{"formula": "MoOBr3Cl", "sg": "P1", "xc": "rev-vdW-DF2", "formation enthalpy [eV atom⁻¹]": -1.1}